Calculated properties

orthorhombic Lu$_6$Ni$_2$Ga [Immm, orthorhombic]; r²SCAN; formation energy -0.4 eV/atom